Computed values

Pb2NiF6 (I4/mmm) by r2SCAN+U+rVV10 → theoretical density 8.14 g/cm3, ΔE vs. competing phases 7 meV per atom
orthorhombic Y5IrSn3 (No. 62) by r2SCAN meta-GGA → bulk modulus B_0 70 GPa